Calculated properties

acetylacetone (enol) adsorbed on α-cristobalite SiO2(101) with 4.9 Si-CH3 per nm², non-dissociative adsorption, θ = 0.61 nm⁻² by r2SCAN+rVV10 (remark: not checked against measurements; at best metastable, as a reacted form is lower in r2SCAN+rVV10) => electronic adsorption energy ΔE_ads, exothermic negative -0.42 eV